At the DFT (r2SCAN) level, Co₁₃Fe₂ in P-1 shows an elastic modulus c24 of -17.5 GPa, an elastic modulus c25 of 17.1 GPa, an elastic modulus c26 of 52.0 GPa, an elastic modulus c34 of -1.3 GPa, an elastic modulus c35 of -49.8 GPa and an elastic modulus c36 of -15.8 GPa. At the r2SCAN+rVV10 level, C₁₄H₁₂B₂O₄ in P2₁/c shows an elastic modulus c44 of 9.2 GPa, an elastic modulus c55 of 5.5 GPa, an elastic modulus c66 of 6.0 GPa, an elastic modulus c15 of -0.1 GPa, an elastic modulus c25 of 0.6 GPa and an elastic modulus c35 of -23.2 GPa. According to DFT (r2SCAN), ScCu₂O₄ in I4₁/a has an elastic modulus c11 of 298 GPa, an elastic modulus c12 of 122 GPa, an elastic modulus c13 of 120 GPa, an elastic modulus c33 of 371 GPa, an elastic modulus c44 of 70.1 GPa and an elastic modulus c66 of 62.5 GPa. At the r2SCAN+rVV10 level, Ba₄Te₃F₂ in C2/m shows an elastic modulus c44 of 13.0 GPa, an elastic modulus c55 of 20.5 GPa, an elastic modulus c66 of 22.3 GPa, an elastic modulus c15 of 4.0 GPa, an elastic modulus c25 of 4.2 GPa and an elastic modulus c35 of 0.6 GPa. According to DFT (r2SCAN), VCoB3 in Cmcm has an elastic modulus c11 of 515 GPa, an elastic modulus c12 of 155 GPa, an elastic modulus c13 of 166 GPa, an elastic modulus c22 of 693 GPa, an elastic modulus c23 of 150 GPa and an elastic modulus c33 of 626 GPa. At the r2SCAN+rVV10 level, C₁₂H₁₂CoO₆ in P2₁/c shows an elastic modulus c11 of 121 GPa, an elastic modulus c12 of 37.3 GPa, an elastic modulus c13 of 38.2 GPa, an elastic modulus c22 of 36.3 GPa, an elastic modulus c23 of 25.3 GPa and an elastic modulus c33 of 37.3 GPa. According to DFT (r2SCAN), LaSr₂SbO₆ in P2₁/c has an elastic modulus c46 of 8.7 GPa. According to DFT (r2SCAN), Y2Mg3Ru2 in C2/m has an elastic modulus c11 of 92.6 GPa, an elastic modulus c12 of 51.8 GPa, an elastic modulus c13 of 53.8 GPa, an elastic modulus c22 of 107 GPa, an elastic modulus c23 of 51.3 GPa and an elastic modulus c33 of 77.5 GPa. At the DFT (r2SCAN) level, Ti₃SiN in Cmcm shows an elastic modulus c11 of 286 GPa, an elastic modulus c12 of 142 GPa, an elastic modulus c13 of 125 GPa, an elastic modulus c22 of 271 GPa, an elastic modulus c23 of 116 GPa and an elastic modulus c33 of 384 GPa. At the DFT (r2SCAN) level, Al₂GaCu₂ in Pmmn shows an elastic modulus c44 of 87.8 GPa, an elastic modulus c55 of 91.0 GPa and an elastic modulus c66 of 34.4 GPa. According to DFT (r2SCAN), ZnCu₅Ni in Cm has an elastic modulus c46 of 0.5 GPa. According to DFT (r2SCAN), SnSc₄N₂S in P-6m2 has an elastic modulus c11 of 254 GPa, an elastic modulus c12 of 69.5 GPa, an elastic modulus c13 of 66.0 GPa, an elastic modulus c33 of 261 GPa and an elastic modulus c44 of 89.3 GPa. According to DFT (r2SCAN), pseudowollastonite (CaSiO3) in C2/c has an elastic modulus c46 of 0.4 GPa. At the DFT (r2SCAN) level, Pt₃Zn₂O₈ in C2/m (remark: elastically unstable) shows an elastic modulus c44 of 72.2 GPa, an elastic modulus c55 of 59.4 GPa, an elastic modulus c66 of 1.3 GPa, an elastic modulus c15 of 21.1 GPa, an elastic modulus c25 of -13.1 GPa and an elastic modulus c35 of -5.9 GPa. At the r2SCAN+rVV10 level, BaLaAgS3 in Cmcm shows an elastic modulus c11 of 110 GPa, an elastic modulus c12 of 37.7 GPa, an elastic modulus c13 of 27.3 GPa, an elastic modulus c22 of 71.9 GPa, an elastic modulus c23 of 31.4 GPa and an elastic modulus c33 of 93.9 GPa. According to r2SCAN+rVV10, C₃₂H₂₈F₆N₈O₄Zn in P-1 has an elastic modulus c45 of -1.5 GPa, an elastic modulus c46 of 1.7 GPa and an elastic modulus c56 of 1.0 GPa. According to DFT (r2SCAN), Au₄PdSc in C2/m has an elastic modulus c44 of 33.3 GPa, an elastic modulus c55 of 44.4 GPa, an elastic modulus c66 of 38.3 GPa, an elastic modulus c15 of 17.9 GPa, an elastic modulus c25 of -14.9 GPa and an elastic modulus c35 of 7.2 GPa. According to DFT (r2SCAN), GdRuO4 in C2/c has an elastic modulus c11 of 302 GPa, an elastic modulus c12 of 83.7 GPa, an elastic modulus c13 of 128 GPa, an elastic modulus c22 of 220 GPa, an elastic modulus c23 of 123 GPa and an elastic modulus c33 of 319 GPa. According to DFT (r2SCAN), sodium pentasulfide in Pnma has an elastic modulus c44 of 14.1 GPa, an elastic modulus c55 of 9.9 GPa and an elastic modulus c66 of 10.6 GPa. According to r2SCAN+rVV10, C₉H₁₄ClNO₄S₂ in P-1 has an elastic modulus c11 of 28.5 GPa, an elastic modulus c12 of 7.7 GPa, an elastic modulus c13 of 10.2 GPa, an elastic modulus c22 of 26.7 GPa, an elastic modulus c23 of 9.1 GPa and an elastic modulus c33 of 18.1 GPa. At the DFT (r2SCAN) level, Rh₄ZrMg₃ in R-3m shows an elastic modulus c11 of 233 GPa, an elastic modulus c12 of 102 GPa, an elastic modulus c13 of 90.6 GPa, an elastic modulus c33 of 247 GPa, an elastic modulus c44 of 62.8 GPa and an elastic modulus c14 of -6.5 GPa. According to DFT (r2SCAN), Zr₅Si₂Sb in I4/mcm has an elastic modulus c11 of 260 GPa, an elastic modulus c12 of 62.0 GPa, an elastic modulus c13 of 84.8 GPa, an elastic modulus c33 of 174 GPa, an elastic modulus c44 of 74.0 GPa and an elastic modulus c66 of 80.7 GPa. At the DFT (r2SCAN) level, CaYCuTeS2 in Cmcm shows an elastic modulus c11 of 137 GPa, an elastic modulus c12 of 27.7 GPa, an elastic modulus c13 of 11.5 GPa, an elastic modulus c22 of 67.0 GPa, an elastic modulus c23 of 23.7 GPa and an elastic modulus c33 of 88.5 GPa. According to DFT (r2SCAN), Sn₂Rh₄Ca₃ in C2/m has an elastic modulus c11 of 80.9 GPa, an elastic modulus c12 of 51.8 GPa, an elastic modulus c13 of 54.5 GPa, an elastic modulus c22 of 160 GPa, an elastic modulus c23 of 76.5 GPa and an elastic modulus c33 of 132 GPa.